Formula & Space group & Theory & Result \\
\hline
Mg3AuZn2 & P4/mmm & r2SCAN & mean Bader basin volume V_Bader of Mg 6.1 Å³; mean Bader basin volume V_Bader of Au 31.1 Å³; mean Bader basin volume V_Bader of Zn 27.5 Å³ \\
Er2Fe17C3 & R-3m & r2SCAN & mean Bader basin volume V_Bader of Er 14.6 Å³; mean Bader basin volume V_Bader of Fe 12.4 Å³; mean Bader basin volume V_Bader of C 10.6 Å³ \\
Sr3Pd4Bi4 & Immm & r²SCAN+rVV10 & mean Bader basin volume V_Bader of Sr 20.6 Å³; mean Bader basin volume V_Bader of Pd 26.0 Å³; mean Bader basin volume V_Bader of Bi 33.0 Å³ \\
ZnCo3F8 & C222 & r²SCAN+U & mean Bader basin volume V_Bader of Zn 8.7 Å³; mean Bader basin volume V_Bader of Co 9.7 Å³; mean Bader basin volume V_Bader of F 14.8 Å³ \\